Calculated properties

TmMg(110) [Pm-3m]/La2TiO5(010) [Pnma] Schottky contact, lattice match 2
functional: r2SCAN+rVV10 with HSE06 band edges
remark: this method failed a lab check: a barrier's change between two metals on one substrate; 4f levels left out
n-type SBH: 0.749 eV
p-type SBH: 4.35 eV

monolayer InSe/TaC(100)
functional: r2SCAN+rVV10 with HSE06 band edges
remark: this method failed a lab check: a barrier's change between two contacts, against spectra
n-type SBH: 0.00359 eV
p-type SBH: 2.41 eV

Cd/CdTe(110) interface
functional: r2SCAN with HSE06 band edges
remark: this method failed a lab check: a barrier's change between two contacts on one III–V crystal; this method failed a lab check: a barrier's change between two nitrides or other such compounds on Si or Ge
n-type SBH: 0.192 eV
p-type SBH: 1.05 eV
experimental value: Cd on CdTe: Schottky barrier for holes = 1.18 eV

monolayer GaSe/Co(0001)
functional: r2SCAN+rVV10 with HSE06 band edges
remark: this method failed a lab check: a barrier's change between two contacts, against spectra
n-type SBH: 0.713 eV
p-type SBH: 2.28 eV

monolayer WS2/Al(111)
functional: r2SCAN+rVV10 with HSE06 band edges
remark: this method failed a lab check: a barrier's change between two contacts, against spectra
n-type SBH: 0.527 eV
p-type SBH: 1.54 eV

a-La0.9Ca0.1O1.45 gate dielectric on 4H-SiC
functional: r2SCAN with hybrid band edges
remark: a learned potential made the glass; this method failed a lab check: barrier for electrons
CBO (barrier for electrons): -0.260 eV

Cmcm YGe(001) on R-3m Ca2PI(0001)
functional: r2SCAN+rVV10 with HSE06 band edges
remark: this method failed a lab check: a barrier's change between two metals on one substrate
n-type SBH: 0.368 eV
p-type SBH: 1.96 eV

Fm-3m Au(100) on R-3m AgInO2(01-12)
functional: r2SCAN+rVV10 with HSE06 band edges
remark: this method failed a lab check: a barrier's change between two metals on one substrate
n-type SBH: 0.267 eV
p-type SBH: 1.35 eV

Pm-3m RuAl(100) on P63/mmc InGaO3(0001), fit 4
functional: r2SCAN+rVV10 with HSE06 band edges
remark: this method failed a lab check: a barrier's change between two metals on one substrate
n-type SBH: 0.437 eV
p-type SBH: 2.86 eV

Pm-3m VTc(110) on Ia-3 In2O3(110)
functional: r2SCAN+rVV10 with HSE06 band edges
remark: this method failed a lab check: a barrier's change between two metals on one substrate
n-type SBH: -0.543 eV
p-type SBH: 3.15 eV

W2C(010) [Pbcn]/CuInSe2(101) [I-42d] Schottky contact
functional: r2SCAN+rVV10 with HSE06 band edges
remark: this method failed a lab check: a barrier's change between two metals on one substrate
n-type SBH: -0.00260 eV
p-type SBH: 0.744 eV

ZrTe3(001) [P21/m]/Ba2MgWO6(110) [Fm-3m] Schottky contact
functional: r2SCAN+rVV10 with HSE06 band edges
remark: this method failed a lab check: a barrier's change between two metals on one substrate
n-type SBH: 2.07 eV
p-type SBH: 2.22 eV

Nb(100) [Im-3m]/ZnSiN2(010) [Pna21] Schottky contact
functional: r2SCAN+rVV10 with HSE06 band edges
remark: this method failed a lab check: a barrier's change between two metals on one substrate
n-type SBH: 2.10 eV
p-type SBH: 2.78 eV

RuAl(110) [Pm-3m]/GeO2(110) [P42/mnm] Schottky contact, lattice match 3
functional: r2SCAN+rVV10 with HSE06 band edges
remark: this method failed a lab check: a barrier's change between two metals on one substrate
n-type SBH: 0.894 eV
p-type SBH: 2.86 eV

Fm-3m NbC(100) on C2/m AlNbO4(110)
functional: r2SCAN+rVV10 with HSE06 band edges
remark: this method failed a lab check: a barrier's change between two metals on one substrate
n-type SBH: 1.31 eV
p-type SBH: 3.81 eV

PtSi(100) [Pnma]/Na2PtO2(011) [Immm] Schottky contact
functional: r2SCAN+rVV10 with HSE06 band edges
remark: this method failed a lab check: a barrier's change between two metals on one substrate
n-type SBH: 1.73 eV
p-type SBH: 1.46 eV

Fm-3m ErSb(100) on P-4m2 InGaAs2(100) [zincblende (110)]
functional: r2SCAN+rVV10 with HSE06 band edges
remark: this method failed a lab check: a barrier's change between two metals on one substrate; 4f levels left out
n-type SBH: 0.118 eV
p-type SBH: 0.441 eV

Ag(100) [Fm-3m]/LiF(100) [Fm-3m] Schottky contact
functional: r2SCAN+rVV10 with HSE06 band edges
remark: this method failed a lab check: a barrier's change between two metals on one substrate
n-type SBH: 5.67 eV
p-type SBH: 6.18 eV

Ag(111) [Fm-3m]/Sr3P2O8(0001) [R-3m] Schottky contact
functional: r2SCAN+rVV10 with HSE06 band edges
remark: this method failed a lab check: a barrier's change between two metals on one substrate
n-type SBH: 5.06 eV
p-type SBH: 2.47 eV

Pm-3m YPt3(100) on C2/m Al2O3(100)
functional: r2SCAN+rVV10 with HSE06 band edges
remark: this method failed a lab check: a barrier's change between two metals on one substrate
n-type SBH: 2.60 eV
p-type SBH: 4.04 eV

CuTe(001) [Pmmn]/ZnO(10-10) [P63mc] Schottky contact
functional: r2SCAN+rVV10 with HSE06 band edges
remark: this method failed a lab check: a barrier's change between two metals on one substrate
n-type SBH: 0.793 eV
p-type SBH: 1.73 eV

Pt(111) [Fm-3m]/HfO2(210) [Pca21] Schottky contact
functional: r2SCAN+rVV10 with HSE06 band edges
remark: this method failed a lab check: a barrier's change between two metals on one substrate
n-type SBH: 3.36 eV
p-type SBH: 2.68 eV
experimental value: Pt on HfO2: Schottky barrier for electrons = 3.3 eV (film, from band gap minus valence band offset, XPS), Schottky barrier for holes = 2.8 eV (film, valence band top relative to Pt Fermi level, XPS)

a-Ho0.7Si0.3O1.65 gate dielectric on 4H-SiC
functional: r2SCAN with hybrid band edges
remark: a learned potential made the glass; this method failed a lab check: barrier for electrons; 4f levels left out
CBO (barrier for electrons): 1.04 eV

PtGa2/BeTe(001) interface
functional: r2SCAN with HSE06 band edges
remark: this method failed a lab check: a barrier's change between two contacts on one III–V crystal; this method failed a lab check: a barrier's change between two nitrides or other such compounds on Si or Ge
n-type SBH: 1.67 eV
p-type SBH: 0.741 eV